Simulation summary

Calculations on Rb₁₂AgU₅Br₃₆ (P-1) with r2SCAN+U yield a cell volume per atom of 37.3 Å3/atom.
With DFT (r2SCAN), we obtain for CoPdPt (P3m1) a cell volume per atom of 14.0 Å3/atom.